Compound; Symmetry; System; Theory; Remark; Result
C10Cl8; P21/c; S on Cl's site, site 4e at 0.47 0.5 0.16; hybrid DFT (HSE06); -; "transition level above valence band (0/-1) 1.76 eV; transition level below conduction band (0/-1) 1.15 eV"
NaLi3SiO4; I41/a; Li on Si's site; hybrid DFT (HSE06); further charges may be stable; "transition level above valence band (+2/+1) 0.77 eV; transition level below conduction band (+2/+1) 5.71 eV; transition level above valence band (+1/0) 1.93 eV; transition level below conduction band (+1/0) 4.55 eV; transition level above valence band (0/-1) 2.18 eV; transition level below conduction band (0/-1) 4.29 eV"
ferroelectric orthorhombic hafnia; -; La_Hf; PBE0; -; transition level above valence band (0/-1) 1.13 eV
chalcopyrite ZnSnP2; I-42d; Li on Zn's site; hybrid DFT (HSE06); -; "transition level above valence band (0/-1) 0.04 eV; transition level below conduction band (0/-1) 1.63 eV"
ordered Mg₀.₅Zn₀.₅Se; #156; Al_Zn; r²SCAN+rVV10 with HSE06 band edges; -; "transition level above valence band (+1/0) 2.74 eV; transition level below conduction band (+1/0) 0.03 eV"
KTP-type potassium germanyl phosphate; -; F_O, on the 4a site, fractional coordinates 0.23, 0.55, 0.69; hybrid DFT (HSE06); -; "transition level above valence band (+1/-1) 4.34 eV; transition level below conduction band (+1/-1) 1.30 eV"
ordered In₀.₁₂₅Ga₀.₈₇₅As; #216; Hᵢ; r²SCAN with HSE06 band edges; -; "transition level above valence band (+1/-1) 0.76 eV; transition level below conduction band (+1/-1) 0.29 eV"
β-tellurium trioxide; -; Liᵢ; DD-RSH-CAM; -; "transition level above valence band (+1/0) 4.02 eV; transition level below conduction band (+1/0) 0.04 eV"
BaPd2S4; P21/m; Pd vacancy, site 2e at 0.52 0.25 0.01; hybrid DFT (HSE06); -; "transition level above valence band (+2/+1) 0.41 eV; transition level below conduction band (+2/+1) 1.37 eV; transition level above valence band (-1/-2) 1.26 eV; transition level below conduction band (-1/-2) 0.52 eV"
lanthanum diarsenide (LaAs₂); #14; S_As, 4e site (0.46, 0.15, 0.67); r²SCAN+rVV10 with HSE06 band edges; further charges may be stable; "transition level above valence band (+1/-1) 0.06 eV; transition level below conduction band (+1/-1) 0.34 eV"
Na₂Ba₂UO₂S₄; #2; Mg_Na; hybrid DFT (HSE06); further charges may be stable; "transition level above valence band (+1/0) 1.18 eV; transition level below conduction band (+1/0) 1.37 eV"
α-quartz SiO2; P3221; vacancy of O next to a vacancy of O; hybrid DFT (HSE06); v_O–v_O(+2) may not be converged; "transition level above valence band (+2/0) 2.82 eV; transition level below conduction band (+2/0) 4.96 eV"